At the vdW-DF2 level, a neutral Rh-site vacancy (V_Rh) in SrRh₄P₃ in P4/mmm, tetragonal (32-atom supercell, referenced to the pure elements) (remark: doubtful: it includes the strain energy of another functional's geometry) shows a formation energy of 0.73 eV.

According to PBEsol, a neutral Br-site vacancy (V_Br) (5-fold site) in Cs₅Br₃I₂ in C2/m, monoclinic (30-atom supercell, referenced to the pure elements) has a formation energy of 3.98 eV.

At the r2SCAN level, a neutral Pt-site vacancy (V_Pt) in Sc₃Ru₂Pt in P3̄m1, trigonal (36-atom supercell, referenced to the pure elements) shows a formation energy of 3.79 eV.

At the PET-MAD-S 1.6 (machine-learned potential) level, neutral N at an interstitial site (Nᵢ) in Hf₂TiPt₉ in P4/mmm, tetragonal (24-atom supercell, referenced to the pure elements) shows a formation energy of 1.65 eV.

According to PBEsol, neutral antisite Si on the C sublattice (Si_C) in Nb₄C₂SiSn in P6̄m2, hexagonal (32-atom supercell, referenced to the pure elements) has a formation energy of 2.63 eV.

At the MACE-MPA-0 (machine-learned potential) level, neutral antisite Ca on the Sb sublattice (Ca_Sb) (3-fold site) in CaSb₃ in C2/m, monoclinic (Sb-rich limit, 32-atom supercell) shows a formation energy of 0.77 eV.

At the OFR2 level, a neutral Se-site vacancy (V_Se) (6-fold site) in Sb₄Se₃ in R3̄m, rhombohedral (Sb-rich limit, 28-atom supercell) (remark: doubtful: it includes the strain energy of another functional's geometry) shows a formation energy of 1.52 eV.

At the r2SCAN level, neutral antisite Si on the Ti sublattice (Si_Ti) (11-fold site) in Ti₅Ge₂Si in Fmmm, orthorhombic (32-atom supercell, referenced to the pure elements) shows a formation energy of 1.51 eV.

At the r²SCAN+D3(BJ) level, a neutral Sn-site vacancy (V_Sn) (site 2 of 2) in TiSnS₄ in P3m1, trigonal (36-atom supercell, referenced to the pure elements) shows a formation energy of 6.20 eV.

According to BLYP, a neutral Pt vacancy (site 5 of 5) in MgHfPt14 in P4/mmm (32-atom cell, from the pure elements) (remark: doubtful: it includes the strain energy of another functional's geometry) has a formation energy of 0.27 eV.

According to rVV10, a neutral Hf-site vacancy (V_Hf) (site 3 of 3) in Hf₃S₄Te₂ in P3m1, trigonal (36-atom supercell, referenced to the pure elements) (remark: doubtful: the cell, or its vacuum, may be too small for this result) has a formation energy of 4.05 eV.

At the r²SCAN+D3(BJ) level, a neutral Zr vacancy (site 3 of 4) in Sr4Zr4O11 in P1 (38-atom cell, from the pure elements) (remark: doubtful: it includes the strain energy of another functional's geometry) shows a formation energy of 1.88 eV.

At the MACE-MPA-0 (machine-learned potential) level, neutral antisite Fe on the Pd sublattice (Fe_Pd) (site 3 of 3) in FePd₃ in I4/mmm, tetragonal (Pd-rich limit, 32-atom supercell) shows a formation energy of 0.53 eV.

According to HSE06, a neutral Ca-site vacancy (V_Ca) in Ca₂Rh₃P in R3̄m, rhombohedral (24-atom supercell, referenced to the pure elements) (remark: doubtful: it includes the strain energy of another functional's geometry) has a formation energy of 1.92 eV.

At the HSE06 level, a neutral C-site vacancy (V_C) (site 4 of 4) in Hf₅Ti₂C₇ in C2/m, monoclinic (42-atom supercell, referenced to the pure elements) (remark: doubtful: it includes the strain energy of another functional's geometry) shows a formation energy of 0.56 eV.

According to PET-OMAD-S (machine-learned potential), a neutral Pt-site vacancy (V_Pt) (site 2 of 4) in Ca₂Pt₇CuP₃ in I4̄m2, tetragonal (26-atom supercell, referenced to the pure elements) has a formation energy of 1.84 eV.